DFT results

gas-phase silylation reaction SiH₂I₂ + SiH₄ → SiH₃SiH₂I + HI | ωB97X-D3(BJ) | reaction entropy at 298 K and 1 bar: 15.9 J/(mol K) | zero-point contribution to the reaction enthalpy: -5.3 kJ/mol
isolated system of one neutral magnesium atom and one neutral xenon atom, minimum-energy electronic state among those found | scalar-relativistic r2SCAN | highest occupied orbital energy (3 Å apart): -4.20 eV | highest occupied orbital energy (3.25 Å apart): -4.40 eV | highest occupied orbital energy (3.5 Å apart): -4.55 eV | highest occupied orbital energy (3.75 Å apart): -4.65 eV | highest occupied orbital energy (4 Å apart): -4.72 eV
Si(100)-(2×1), with one F on each dimer atom, etch step (*Si)2(*SiF)GeF + HF(g) → (*Si)2GeF2 + *SiHF (HF breaking the Ge-Si dimer bond; Ge in place of the reacting Si atom), 1.18 nm² cell | RPBE//r2SCAN+rVV10 (remark: not checked against measurements) | adsorption energy before reaction (negative if bound): -0.03 eV | reaction energy (from the separated reactants to the product): -0.11 eV
fluorite-type nickel disilicide, Sn incorporated on the Ni sublattice | RPBE (remark: not checked against measurements) | isotropic principal value of the elastic dipole (positive if it expands the crystal): 24.2 eV
a free-standing (001) film of 6 cation layers cut from polar orthorhombic (Pca21) HfO2, polar axis c, bare, faces named by its polarization as cut | HSE06 on r2SCAN+rVV10 geometries (remark: not checked against measurements; the film left that phase as it relaxed, and what it became depends on the search; the k-mesh can miss a band edge) | ionisation energy (polarization's positive face): 8.14 eV | ionisation energy (polarization's negative face): 8.14 eV | electron affinity (polarization's positive face): 2.83 eV | electron affinity (polarization's negative face): 2.84 eV | theoretical band gap (counting any surface states): 5.30 eV
AlCl₃ adsorbed on GaN(0001) with 3/4 ML F (three F per four top Ga atoms), adsorbed as the whole molecule, 0.95 per square nanometre | r2SCAN+rVV10 (remark: not checked against measurements; partly dissociated, with a bond stretched by over 18%; the slab has an unscreened polarization field; at best metastable, as a reacted form is lower in r2SCAN+rVV10; a bond of the surface opens) | adsorption energy (against half a free Al2Cl6 molecule): -2.96 eV
gas-phase reaction In(OSiMe3)3 → In(OSiMe3)2 + OSiMe3 | CCSD(T)//PBE0-D3(BJ) (remark: not checked against measurements) | bond dissociation enthalpy at 298 K: 379.3 kJ/mol
the gas-phase ion-pair formation e⁻ + AsH2Cl → AsH2⁺ + Cl⁻ + e⁻ | CCSD(T)//ωB97X-D3(BJ) (remark: not checked against measurements) | thermochemical threshold energy at 0 K: 8.90 eV
a free-standing (001) film of 6 cation layers cut from polar orthorhombic (Pca21) ZrO2, polar axis c, with 1 × (O replaced by N on the positive face and H⁺ added on the negative face) per 27 Å² cell | r2SCAN+rVV10 (remark: the same calculation in HSE06 missed its lab check; sensitive to the arrangement of H; the k-mesh can miss a band edge) | ionisation energy (from the bulk band edge, polarization's positive face): 8.12 eV | ionisation energy (from the bulk band edge, polarization's negative face): 6.77 eV
siloxane-bridged (0001) surface of α-quartz SiO₂, initially bare, after substitution of 2 F for each of 2.8 O atoms per nm², 1.44 nm² surface cell | r2SCAN+rVV10 (remark: a rebuilt layer, which a real surface needn't reach; from a provisional projection) | mean F-Si ICOHP (added F bonded to 1 Si): -9.19 eV | mean F-Si bond order ICOBI (added F bonded to 1 Si): 0.68
(0001) face of wurtzite-structure ZnO after hydroxylation, carrying 5.6 OH bridges per nm², surface Zn atom (bonded to 4 O; 1.2 Å below the adsorbate-free surface's top heavy atom; one of 3 alike) beside reacted SiCl4 (split into Cl3Si (on O) and Cl (on Zn)), 0.92 nm⁻² coverage | r2SCAN on r2SCAN+rVV10 geometries (remark: the slab has an unscreened polarization field; other products may be lower) | Bader charge of Zn (ground state): 1.30 e | Bader charge of Zn (with the core hole, counting its charge): 1.87 e | range of the initial-state Zn 2p3/2 shifts over the like atoms (highest less lowest): 0.29 eV
aluminum- and scandium-doped Pca2_1 Hf₀.₅Zr₀.₅O₂ with the two dopants on 6.25% and 6.25% of the cation sites respectively and 3.12% of the O sites vacant for charge compensation, zero stress, single Hf₁₄Zr₁₄Al₂Sc₂O₆₂ SQS, single domain, axis 1 ∥ long axis, axis 3 ∥ P (fluorite reference) | HSE06 hybrid DFT (remark: not checked against measurements; a more distorted form of the stress-free polar phase is lower; uncertain, as one strain is very soft) | piezoelectric constant d33: -4.3 pm/V | piezoelectric constant d31: 0.8 pm/V | piezoelectric constant d32: -8.8 pm/V | piezoelectric constant d15: 2.2 pm/V | piezoelectric constant d24: 26.8 pm/V
the reaction SiHBr* → SiH* + Br* on Si-terminated NbSi2(10-12) | rev-vdW-DF2 (remark: this method missed its lab check; an earlier saddle may be higher) | activation barrier from the adsorbed reactant: 0.42 eV
amorphous In-Ga-Zn-O (In:Ga:Zn = 2:2:1), Ga atom (bonded to 4 O; 2.38 Å from the defect) at interstitial H (charge +1; as a hydroxyl; nearest metals Ga at 2.4 Å, In at 2.5 Å, Ga at 2.5 Å, Zn at 2.6 Å and Ga at 2.9 Å) | HSE06 on r2SCAN geometries (remark: such values missed their lab check; a learned potential made the glass) | quadrupole coupling C_Q of ⁷¹Ga: -11.6 MHz
amorphous Si₃N₄ with 4.3×10¹⁴ cm⁻² NH₂ and 4.3×10¹⁴ cm⁻² NH, reaction [C2H3O2]* + HfCp(NMe2)3 → NMe2* + [C2H3O2]Hf(C5H5)(NMe2)2 (HfCp(NMe2)3 = (cyclopentadienyl)tris(dimethylamido)hafnium) at a full inhibitor layer of acetic acid (bound by AcOH + NH2* → C2H3O2* + NH3; 4.3 per nm²), less one molecule per cell,, 1.16 nm² supercell | HSE06-D3(BJ)//r2SCAN+rVV10 (remark: not checked against measurements; its edge-sharing tetrahedra may be unusually reactive; one patch of a glass that a learned potential made; the separated products may be too high; the slab has a lower form) | reaction energy (from the separated reactants to the separated products): -0.85 eV
bond scission of adsorbed CH₃CNHCH₃ that gives CH₃CNHCH₂* and H* on iridium (111) | rev-vdW-DF2 (remark: not checked against measurements) | reaction energy (each species adsorbed separately): -0.11 eV
OH adsorbed on the clean Ti(0001) surface, coverage 0.84 per nm², reacted: split into O (on Ti) and H (on Ti), 1 O-H bond opened | vdW-DF2 (remark: the same calculation in r2SCAN+rVV10 missed its lab check; other products may be lower) | reactive adsorption energy from the gas (negative if exothermic): -6.99 eV
bare Ge(001)-2×1, band of the wag of SiH2 bonded to Ge and Si (mixed with the twist of SiH2 bonded to Ge and Si; one mode per cell) at the reacting site after the step Si2H6(g) → Si2H5* + H* (at neighbouring atoms of two dimers in one row (bare Ge and bare Ge)), cell area 2.6 nm² | GGA-PBEsol (remark: not checked against measurements; the product may have lower forms; rough, from few k-points) | infrared intensity (per cell, summed over both in-plane directions): 620 km/mol
gas-phase reaction POCl3 + H2O → POCl2(OH) + HCl | transition-state theory on ωB97M-V//PBE0-D3(BJ) (remark: not checked against measurements; the barrier from the reactants' complex may be much higher) | log10 of the rate per molecule in s⁻¹ under 100 Pa of the co-reactant (200 °C): -14.4 | log10 of the rate per molecule in s⁻¹ under 100 Pa of the co-reactant (300 °C): -11.4 | log10 of the rate per molecule in s⁻¹ under 100 Pa of the co-reactant (400 °C): -9.3
N_O defect in a-In-Zn-O (In/Zn = 1/3), in place of an O atom that was bonded to four Zn atoms at 1.92, 1.96, 1.99 and 2.02 Å | HISS (remark: a learned potential made the glass; not checked against measurements, and a related check on crystals missed; one site in one model) | reaction energy of filling the O vacancy (negative if favourable) (from ½N2, charge 0 when empty and -1 when filled, Fermi level at the conduction band minimum): 0.36 eV | reaction energy of filling the O vacancy (negative if favourable) (from ½N2, charge +2 when empty and -1 when filled, Fermi level at the conduction band minimum): 0.40 eV
InGaZnO₄ (amorphous), Ga atom (bonded to 4 O; 3.73 Å from the defect) at an O vacancy (charge 0; the missing O was bonded to 3 In and 1 Zn; nearest metals In at 1.7 Å, Zn at 1.7 Å, In at 2.3 Å, In at 2.6 Å and Ga at 3.6 Å) | r2SCAN meta-GGA (remark: such values missed their lab check; a learned potential made the glass) | quadrupole coupling C_Q of ⁷¹Ga: 11.1 MHz | field-gradient asymmetry η: 0.10
clean Si₀.₅Ge₀.₅(001)-(2×1), reaction SiH3CH3(g) → SiH2CH3* + H* (dissociative adsorption) at the two atoms of one dimer (bare Si and bare Si), 2.46 nm² surface cell | rev-vdW-DF2//r2SCAN+rVV10 (remark: not checked against measurements; one random arrangement of the alloy) | adsorption energy before reaction (negative if bound): -0.42 eV | reaction energy (from the separated reactants to the product): -1.98 eV
decomposition of adsorbed CHCHC(O)CHCHCCH to adsorbed CHCHC(O)CHCHC and adsorbed CH on the Mo(110) surface | harmonic transition-state theory on RPBE//rev-vdW-DF2 | log10 of the forward rate constant in s⁻¹ (200 °C): 6.1 | log10 of the forward rate constant in s⁻¹ (300 °C): 7.3 | log10 of the forward rate constant in s⁻¹ (400 °C): 8.2 | log10 of the backward rate constant in s⁻¹ (300 °C, per site at unit coverages): 1.9
amorphous In-Ga-Zn-O (In:Ga:Zn = 2:1:3), O atom (neighbours Zn at 1.90 Å (which has 4 O), Zn at 1.92 Å (5 O), In at 2.17 Å (6 O), Zn at 2.50 Å (5 O)), defect-free quenched configuration #1 | r2SCAN meta-GGA (remark: not checked against measurements; a learned potential made the glass) | initial-state O 1s binding-energy shift (relative to its element's mean in the defect-free film): -1.02 eV